Within RPBE, phosphorus diffusion in bulk body-centered cubic molybdenum (remark: the same calculation in r2SCAN missed its lab check) is found to have an Ea (diffusion, incl. any defect formation) of 3.62 eV.
Ge migration in bulk Cu was studied in RPBE (remark: the same calculation in r2SCAN missed its lab check), where its Ea (diffusion, incl. any defect formation) equals 1.52 eV.
Within PBEsol, Zr migration in bulk Ru (remark: the same calculation in r2SCAN missed its lab check) is found to have an Ea (diffusion, incl. any defect formation) of 5.02 eV.
In diffusion in bulk fcc Ir was studied in RPBE (remark: the same calculation in r2SCAN missed its lab check), where its Ea (diffusion, incl. any defect formation) equals 3.67 eV.
hydrogen diffusing along a symmetric Σ3 (111)[1-10] tilt grain boundary in BCC tungsten was studied in RPBE (remark: the same calculation in r2SCAN missed its lab check), where its [1-10] diffusion activation energy, migration plus any defect formation equals 0.65 eV, its [11-2] diffusion activation energy, migration plus any defect formation equals 0.65 eV, its activation energy difference relative to bulk diffusion, along the easiest direction equals 0.45 eV and its lowest grain-boundary diffusion activation energy relative to bulk, including the segregation energy equals -0.65 eV.
Sb diffusion along the coincidence interface of Ru(0001) with Ti-terminated TiN(111) (matched at 16:13 surface cells, rotated by 13.9°, TiN strained by 0.3% and 0.3%) was studied in PBEsol (remark: the same calculation in r2SCAN missed its lab check; an idealized interface), where its [2-1-10] diffusion activation energy, migration plus any defect formation equals 3.96 eV, its [01-10] diffusion activation energy, migration plus any defect formation equals 3.96 eV, its activation energy difference relative to bulk diffusion, along the easiest direction equals -1.06 eV and its lowest grain-boundary diffusion activation energy relative to bulk, including the segregation energy equals -2.02 eV.
Pt diffusion in fcc Rh (bulk) was studied in RPBE (remark: the same calculation in r2SCAN missed its lab check), where its Ea (diffusion, incl. any defect formation) equals 3.35 eV.